Computed values

Compound; Space group; Case; Theory; Result; experiment
cubic Gd3InN; Pm-3m; -; PBE; "D_calc 8.553 g/cm3; mean NN distance 2.645 Å; lattice parameter a 4.885 Å; average nearest-neighbor distance around Gd (CN = 2) 2.443 Å"; a = 4.863 Å (cubic)
orthorhombic WRuO4(100) surface; Cmmm; 13.6 Å thin film; PBE; "mean NN distance 1.929 Å; distance between the top and bottom atomic planes of the slab 13.50 Å; minimum distance between any two atoms 1.802 Å"; -
rhombohedral In3GaS6; R3; Hg_In defect (site 3 of 3), 1 in every 9 substituted; PBEsol; energy of substitution 2.2 eV; -
BaSrZrTiO6; Pmm2; -; SevenNet-0 (machine-learned potential); θD from the mean sound velocity 494.8 K; -